Simulation summary

According to PET-OMAD-S (machine-learned potential), CaAuO2 (C2/m, monoclinic) has a G_Hill of 36.14 GPa, a polycrystalline Young's modulus (Hill) of 96.92 GPa, a polycrystalline Poisson's ratio ν (Hill average) of 0.341, a longitudinal acoustic velocity (polycrystalline average) of 4.294 km s⁻¹, an aggregate shear-wave velocity V_S of 2.110 km s⁻¹ and a Debye temperature from elastic constants of 294.4 K.

At the AM05 level, full-Heusler MnCo2Al shows a magnetic moment of 1.00 μB per atom. Measurements on MnCo2Al (Fm-3m) find a saturation moment per atom of 1.01 μB (L2_1 Heusler).

At the N12 level, YZnSi (I4_1md, tetragonal) shows a N(E) within ~0.2 eV of E_F of 0.427 states/eV per atom.

According to DFT (PBEsol), NaRhSe2 (R3m, rhombohedral) (remark: doubtful) has a one-third of the trace of the high-frequency dielectric tensor of 15.59, a direction-averaged lattice contribution to the thermal conductivity at 300 K of 4.772 W/(m·K), a phonon thermal conductivity perpendicular to the c-axis at 300 K of 6.504 W/(m·K), a κ_L along the c axis at 300 K of 1.310 W/(m·K), an orientation-averaged phonon thermal conductivity at 300 K for isotopically pure material of 4.819 W/(m·K) and a mean long-wavelength refractive index of 3.948.

At the DFT (PBEsol) level, Si2Te3S (C2, monoclinic) shows an average electron effective mass of 0.46 m0.

At the HSE06 hybrid DFT level, Rh2AlSi2 (C2/m, monoclinic) shows a V/N of 14.2 Å³ per atom.

At the r2SCAN meta-GGA level, Sr2Ca2MgCdAs2Sb2 (Cm, monoclinic) shows a V/N of 29.6 Å³ per atom.

At the PET-MAD-S 1.6 (machine-learned potential) level, Pd4CuSi3 (P4/mmm, tetragonal) shows a V/N of 13.7 Å³ per atom.

At the HISS level, TaVPt2Al2 (P-4m2, tetragonal) shows a computed energy band gap of 1.28 eV.

At the MACE-MPA-0 (machine-learned potential) level, In2Ga3N3As2 (R3m) shows a lowest ω_opt(Γ) (< 0 if imaginary) of 27.12 cm-1.

At the SCAN level, NiZnAl (P4_2/mmc, tetragonal) (in the unit cell of NiZnGa) shows a N(E) within ~0.2 eV of E_F of 0.351 states/eV per atom and a maximum spin magnetic moment on a single atom of 0.000 μ_B.

At the PET-OMat-S (machine-learned potential) level, KNaLiP (R3m) shows a lowest ω_opt(Γ) (< 0 if imaginary) of 92.02 cm-1, a direction-averaged lattice contribution to the thermal conductivity at 300 K of 1.173 W/(m·K), a phonon thermal conductivity perpendicular to the c-axis at 300 K of 1.417 W/(m·K), a κ_L along the c axis at 300 K of 0.685 W/(m·K) and an orientation-averaged phonon thermal conductivity at 300 K for isotopically pure material of 1.174 W/(m·K).

At the DFT (PBEsol) level, Ga4Pb (I4/m, tetragonal) (in the unit cell of Al4Pb) shows a N(E) within ~0.2 eV of E_F of 0.417 states/eV per atom.

According to DFT (PBEsol), Ag4HF3 (Pm-3m, cubic) (remark: without LO-TO splitting) has an ω_max(Γ) of 274 cm-1.

According to SevenNet-l3i5 (machine-learned potential), Hg3S2Se (Cmc2_1, orthorhombic) has a formation energy of -0.16 eV per atom.

According to HSE06 hybrid DFT, RbK2ReO4 (I-4, tetragonal) (ε_biax = +1.6% in the (001) plane) has an ε_⊥ (normal to the (001) plane) of -2.447 %.